First-principles data

1. otherwise H-covered Si(110), band of the rock of SiH3 bonded to Si (mixed with the motion of the slab's own bonds; 2 modes per cell) at the reacting site after the step SiH3Cl(g) → SiH3* + Cl* (at two bonded surface atoms (bare Si and bare Si)), 1.3 nm² cell: PBEsol (remark: the product may have lower forms) harmonic vibrational frequency (intensity-weighted average) 505 cm-1